Calculated properties

The reaction [C4H9S]* + Ru(tmm)(CO)3 → [C4H9S]Ru(tmm)(CO)2* + CO (Ru(tmm)(CO)3 = tricarbonyl(trimethylenemethane)ruthenium) at a full inhibitor layer of butanethiol (bound by BuSH + OH* → C4H9S* + H2O; 5.6 per nm²) on Cu2O(100) with 5.6 bridging OH/nm² (model of native copper oxide) (surface cell area 1.43 nm², p = 10 Pa) was studied in transition-state theory on optB88-vdW//r2SCAN+rVV10 (remark: not checked against measurements; from a constrained structure, not a true saddle; the final products' energy is unknown; with estimated vibrations), where its log10 of the site-normalised net rate (s⁻¹) at 150 °C, parallel reactions not considered equals -72.8, its log10 of the site-normalised net rate (s⁻¹) at 250 °C, parallel reactions not considered equals -59.0 and its log10 of the site-normalised net rate (s⁻¹) at 350 °C, parallel reactions not considered equals -49.7.
The reaction HfCl4 → HfCl3* + Cl* at a full inhibitor layer of (dimethylamino)trimethylsilane (bound by SiMe3(NMe2) → SiC5H14N* + ½ H2; 0.9 per nm²) on bare NiSi(010), in the setting Pnma, whose b is the shortest axis (1.13 nm² cell, gas at 10 Pa) was studied in transition-state theory on r2SCAN+rVV10 (remark: not checked against measurements; the product can fall back, so it assumes a further step that takes 1 s; the slab has a lower form; with estimated vibrations), where its log10 of the site-normalised net rate (s⁻¹) at 150 °C, parallel reactions not considered equals -1.5, its log10 of the site-normalised net rate (s⁻¹) at 250 °C, parallel reactions not considered equals -1.1 and its log10 of the site-normalised net rate (s⁻¹) at 350 °C, parallel reactions not considered equals -1.2.
The reaction [C5H9O2]* + Ru(EtCp)2 → EtCp* + [C5H9O2]Ru(EtCp) (Ru(EtCp)2 = bis(ethylcyclopentadienyl)ruthenium) at a full inhibitor layer of pivalic acid (bound by tBuCOOH + OH* → C5H9O2* + H2O; 0.7 per nm²) on SiOCH, modeled as methylated amorphous SiO2 with 2.8 Si-CH3 and 1.4 OH per nm² (surface cell area 1.45 nm², p = 10 Pa) was studied in transition-state theory on HSE06-D3(BJ)//r2SCAN+rVV10 (remark: not checked against measurements; a higher saddle may lie on the way; from a constrained structure, not a true saddle; one patch of a glass that a learned potential made; the slab may have a lower form; with estimated vibrations), where its log10 of the site-normalised net rate (s⁻¹) at 150 °C, parallel reactions not considered equals -46.0, its log10 of the site-normalised net rate (s⁻¹) at 250 °C, parallel reactions not considered equals -37.5 and its log10 of the site-normalised net rate (s⁻¹) at 350 °C, parallel reactions not considered equals -31.6.
The reaction C6H11O* + H2O → C6H12O + OH* at a full inhibitor layer of 3-hexyne (bound by hexyne + H* → C6H11*; 2.5 per nm²) on a-HfO2 with an OH site density of 6.7 sites/nm² (surface cell area 1.19 nm², p = 10 Pa) was studied in transition-state theory on optB88-vdW//r2SCAN+rVV10 (remark: r2SCAN+rVV10 missed its lab check on layers' densities and losses; one patch of a glass that a learned potential made), where its log10 of the site-normalised net rate (s⁻¹) at 150 °C, parallel reactions not considered equals -1.4, its log10 of the site-normalised net rate (s⁻¹) at 250 °C, parallel reactions not considered equals 0.1, its log10 of the site-normalised net rate (s⁻¹) at 350 °C, parallel reactions not considered equals 1.0 and its log10 of the site-normalised net rate (s⁻¹) at 450 °C, parallel reactions not considered equals 1.3.
Within transition-state theory on rev-vdW-DF2//r2SCAN+rVV10, the reaction AlMe3 → C3H8Al* + H* (by C-H scission, with the H going to the surface's N; AlMe3 = trimethylaluminium) on clean (100)-oriented TiN surface (surface cell area 1.16 nm², p = 10 Pa) (remark: this method missed its lab check on sticking probabilities; the product can fall back, so it assumes a further step that takes 1 s; the product is barely a minimum; with estimated vibrations) is found to have a log10 of the site-normalised net rate (s⁻¹) at 150 °C, parallel reactions not considered of -16.5, a log10 of the site-normalised net rate (s⁻¹) at 250 °C, parallel reactions not considered of -13.5, a log10 of the site-normalised net rate (s⁻¹) at 350 °C, parallel reactions not considered of -12.6 and a log10 of the site-normalised net rate (s⁻¹) at 450 °C, parallel reactions not considered of -13.0.
Within transition-state theory on rev-vdW-DF2//r2SCAN+rVV10, the reaction WF6 → WF5* + F* at a full inhibitor layer of acetic acid (bound by AcOH + NH2* → C2H3O2* + NH3; 4.3 per nm²) on NH2/NH-terminated amorphous Si3N4 (4.3 NH2/nm², 4.3 NH/nm²) (surface cell area 1.16 nm², p = 10 Pa) (remark: not checked against measurements; its edge-sharing tetrahedra may be unusually reactive; one patch of a glass that a learned potential made; the product can fall back, so it assumes a further step that takes 1 s; the slab has a lower form; with estimated vibrations) is found to have a log10 of the site-normalised net rate (s⁻¹) at 250 °C, parallel reactions not considered of -7.4, a log10 of the site-normalised net rate (s⁻¹) at 400 °C, parallel reactions not considered of -8.5 and a log10 of the site-normalised net rate (s⁻¹) at 550 °C, parallel reactions not considered of -9.2.
The reaction C4H10N* → C4H9* + HN* at a full inhibitor layer of butylamine (bound by BuNH2 → C4H10N* + ½ H2; 6.1 per nm²) on clean (110) surface of tungsten (A = 1.48 nm² per cell) was studied in transition-state theory on rev-vdW-DF2//r2SCAN+rVV10 (remark: r2SCAN+rVV10 missed its lab check on layers' densities and losses; the loss may only thin the layer; the product can fall back, so it assumes a further step that takes 1 s; the products may lie far above their lowest places; with estimated vibrations), where its log10 of the site-normalised net rate (s⁻¹) at 150 °C, parallel reactions not considered equals -2.0, its log10 of the site-normalised net rate (s⁻¹) at 250 °C, parallel reactions not considered equals 1.0, its log10 of the site-normalised net rate (s⁻¹) at 350 °C, parallel reactions not considered equals 2.8 and its log10 of the site-normalised net rate (s⁻¹) at 450 °C, parallel reactions not considered equals 2.8.
Within transition-state theory on ωB97M-V//r2SCAN+rVV10, the reaction butanal → C4H7O* + H* (as an enolate) on amorphous WO3 with 4.1 OH per nm² (a model of tungsten's native oxide) (1.46 nm² cell, gas at 10 Pa) (remark: r2SCAN+rVV10 missed its lab check on sticking probabilities; a lower path may exist; one patch of a glass that a learned potential made; the product can fall back, so it assumes a further step that takes 1 s; with estimated vibrations) is found to have a log10 of the site-normalised net rate (s⁻¹) at 150 °C, parallel reactions not considered of -16.0, a log10 of the site-normalised net rate (s⁻¹) at 250 °C, parallel reactions not considered of -15.8, a log10 of the site-normalised net rate (s⁻¹) at 350 °C, parallel reactions not considered of -15.6 and a log10 of the site-normalised net rate (s⁻¹) at 450 °C, parallel reactions not considered of -15.5.
Within transition-state theory on optB88-vdW//r2SCAN+rVV10, the reaction MoOCl4 → MoOCl3* + Cl* at a full inhibitor layer of pyridine (bound by pyridine → C5H4N* + ½ H2; 4.6 per nm²), less one molecule per cell, on clean (110) surface of molybdenum (surface cell area 1.54 nm², p = 10 Pa) (remark: not checked against measurements; from a constrained structure, not a true saddle; the inhibitors move aside, over an unknown barrier; with estimated vibrations) is found to have a log10 of the site-normalised net rate (s⁻¹) at 250 °C, parallel reactions not considered of 4.2, a log10 of the site-normalised net rate (s⁻¹) at 400 °C, parallel reactions not considered of 4.1 and a log10 of the site-normalised net rate (s⁻¹) at 550 °C, parallel reactions not considered of 4.1.
Within transition-state theory on HSE06-D3(BJ)//r2SCAN+rVV10, the reaction O-H* + Ru(EtCp)2 → O-Ru(EtCp)* + EtCpH (Ru(EtCp)2 = bis(ethylcyclopentadienyl)ruthenium) at a full inhibitor layer of pyridine (bound by pyridine + H* → C5H6N*; 1.4 per nm²) on a-TiO2 with an OH site density of 4.1 sites/nm² (surface cell area 1.46 nm², p = 10 Pa) (remark: not checked against measurements; one patch of a glass that a learned potential made; the reference layer relaxed to a lower form; with estimated vibrations) is found to have a log10 of the site-normalised net rate (s⁻¹) at 150 °C, parallel reactions not considered of -20.7, a log10 of the site-normalised net rate (s⁻¹) at 250 °C, parallel reactions not considered of -17.1 and a log10 of the site-normalised net rate (s⁻¹) at 350 °C, parallel reactions not considered of -14.6.
Within transition-state theory on optB88-vdW//r2SCAN+rVV10, the reaction HfCp(NMe2)3 → C11H22HfN3* + H* (by C-H scission; HfCp(NMe2)3 = (cyclopentadienyl)tris(dimethylamido)hafnium) at a full inhibitor layer of trimethylamine (bound by NMe3 → C3H8N* + ½ H2; 3.2 per nm²), less one molecule per cell, on clean (0001) surface of ruthenium (surface cell area 1.57 nm², p = 10 Pa) (remark: not checked against measurements; assumes that the H is carried off; with estimated vibrations) is found to have a log10 of the site-normalised net rate (s⁻¹) at 150 °C, parallel reactions not considered of 0.9, a log10 of the site-normalised net rate (s⁻¹) at 250 °C, parallel reactions not considered of -0.6 and a log10 of the site-normalised net rate (s⁻¹) at 350 °C, parallel reactions not considered of -1.6.
Within transition-state theory on HSE06-D3(BJ)//r2SCAN+rVV10, the reaction HfI4 → HfI3* + I* on hydroxylated ZrO2(-111) in the monoclinic phase, with 4.5 bridging OH/nm² (surface cell area 1.33 nm², p = 10 Pa) (remark: r2SCAN+rVV10 missed its lab check on sticking probabilities; includes a rearrangement of the surface; the product can fall back, so it assumes a further step that takes 1 s) is found to have a log10 of the site-normalised net rate (s⁻¹) at 150 °C, parallel reactions not considered of 0.3, a log10 of the site-normalised net rate (s⁻¹) at 250 °C, parallel reactions not considered of 0.3, a log10 of the site-normalised net rate (s⁻¹) at 350 °C, parallel reactions not considered of 0.3 and a log10 of the site-normalised net rate (s⁻¹) at 450 °C, parallel reactions not considered of 0.3.